HSE06+D3(BJ) predicts that monoclinic LuScCF<sub>2</sub> [C2/m] has a V/N of 14 Å^3/atom.